Simulation summary

## Ti$_2$Si [P6$_3$/mmc, #194]
r²SCAN results
logarithmic volume derivative of the magnetic moment: 7.26
bulk modulus (K): 147 GPa

## BaInGeF [P4/nmm, #129]
r²SCAN+rVV10 results
C$_{abs}$/V of a small sphere in water (400–700 nm): 8.8 μm²/μm³
C$_{abs}$/V of a small sphere in water (700–1350 nm): 0.76 μm²/μm³

## Y$_5$Ru$_2$Bi [I4/mcm, #140]
r²SCAN results
ε″ (interband, 3 eV): 14
ε″ (interband, 5 eV): 7.3

## K$_2$U$_2$O$_7$ [Imma, #74]
r²SCAN results
ΔE$_f$: -3.08 eV atom⁻¹
observed: K2U2O7 (R-3m): formation enthalpy -3250.5 kJ/mol (298.15 K, solution calorimetry)

## MgAg2Sb [P4/mmm]
r²SCAN results
unscreened free-carrier plasma energy ħω_p: 6.21 eV
lowest principal unscreened plasma frequency: 5.90 eV
lowest plasmon energy: 11.83 eV
solar-weighted absorptance of an optically thick sample: 39 %
visible light transmittance of a 10 nm film: 15 %
bandwidth of hyperbolic dispersion: 0.00 eV

## Ni$_3$Rh$_2$ [R$\bar{3}$m, #166]
r²SCAN results
magnetic polarization J: 0.74 T
electron spin polarisation at ε$_F$: -60 %

## LaMnOSe$_2$ [C2/m, #12]
r²SCAN results
average Bader volume of La: 19.4 Å^3
average Bader volume of Mn: 10.8 Å^3
average Bader volume of O: 12.8 Å^3
average Bader volume of Se: 27.4 Å^3

## kojonenite (Pd$_7$SnTe$_2$)
HSE06 results
theoretical band gap: 0.00 eV